First-principles data

With AM05, we obtain for IrFe2Pt (P4/mmm) a density of electronic states g(E) within roughly 0.4 eV on either side of the Fermi level of 0.945 states/eV per atom and a maximum local spin moment of 2.732 μ_B. As measured, FePt0.5Ir0.5 (alloy) has an ordered moment of 3 μB (powder, for Fe, neutron diffraction).